r2SCAN+rVV10 shifted to the HSE06 gap predicts that hexagonal Na3Sb (space group P63/mmc) has an ordinary refractive index at 589 nm of 3.38 and an index of refraction along c at a wavelength of 589 nm of 3.53.

r2SCAN+rVV10 shifted to the HSE06 gap predicts that UO2(O2)·4H2O (space group C2/c) has a refractive index at 589 nm normal to the bc plane of 1.62, a b-axis refractive index at 589 nm of 1.73 and an index of refraction along c at a wavelength of 589 nm of 1.76. In the lab, it shows a refractive index of 1.68 (studtite, at 589 nm, greatest principal value) and a refractive index of 1.555 (studtite, at 589 nm, middle principal value).